First-principles data

the aqueous cleavage of the Si-O bond of SiH2(SiH3)-OH (a cluster model of silicon) by F⁻, 3 further explicit waters, etchant at 1 mol/L, associative path / ωB97M-V/SMD//B3LYP-D4 (remark: this method missed its lab check; no saddle was found, so a constrained structure stands in for it) / relative electronic energy of TS1 (Si–F bond forming, separated reactants = 0): -17.3 kJ/mol / ΔE(TS2, Si–O cleavage + H transfer) vs. separated reactants: 31.7 kJ/mol
aqueous cleavage of the Sn-O bond of Sn(OH)3-OIn(OH)2(H2O) (a cluster model of an oxide of In, Ga, Zn or Sn, such as IGZO or ITO) by oxalic acid, plus 3 explicit H2O, etchant conc. 1 M, route beginning with attachment of the incoming group to the metal / ωB97M-V/SMD//B3LYP-D4 (remark: this method missed its lab check; the vibrations don't confirm a saddle; includes the metal's uptake of water; the metal may hold too few waters; forms with a further bridge, which can be much lower, were left out) / relative electronic energy of TS1 (Sn–O bond forming, separated reactants = 0): -87.5 kJ/mol
breaking of the Ge-O bond in a cluster model of GeO2, GeF3-OGe(OH)3, on reaction with HCl in the aqueous phase, explicit solvation by 3 extra waters, 1 molar etchant in preassociated form, associative channel / ωB97M-V/SMD//B3LYP-D4 (remark: this method missed its lab check; no saddle was found, so a constrained structure stands in for it) / relative electronic energy of TS1 (Ge–O bond forming, separated reactants = 0): -46.4 kJ/mol
wet chemical oxidation of the Si-Si bond in silicon (cluster model Si(SiH3)F2-SiH3) by aqueous ClO⁻, with 3 extra water molecules treated explicitly, 1 mol L⁻¹ etchant, oxidation via a multistep mechanism / ωB97M-V/SMD//B3LYP-D4 (remark: this method missed its lab check; no saddle was found, so a constrained structure stands in for it) / relative electronic energy of TS1 (Si–O bond forming, separated reactants = 0): -33.6 kJ/mol